Calculated properties

Within r2SCAN-D4//PBE0-D3(BJ), the gas-phase reaction HfCl3Br → HfCl2Br + Cl (remark: not checked against measurements) is found to have a bond dissociation enthalpy at 298 K of 505.0 kJ mol⁻¹.